Computed values

Crystal & Case & Functional & Nearest-neighbour C–O distance, charge state -2 [angstrom] \\
\hline
monoclinic zirconium oxide & C in an interstitial position & HSE & 1.38 \\